With r2SCAN+rVV10, we obtain for the band of the torsion of OH bonded to Si (mixed with the bend of OH bonded to Hf; one mode per cell) at the reacting site after the step Hf-O-H* + Ti(OMe)4 → Hf-O-Ti(OMe)3* + MeOH (earlier: HfCl4 binds at O-H and loses Cl as HCl, then H2O replaces the grafted group's Cl with OH, releasing HCl (three times)) on α-cristobalite SiO2(101) with 4.9 single silanols per nm² (1.6 nm² cell) (remark: such values missed their lab check in r2SCAN+rVV10; the product may have lower forms) a harmonic vibrational wavenumber ν̃ of 980 cm^-1 and a harmonic frequency with H replaced by D of 713 cm^-1.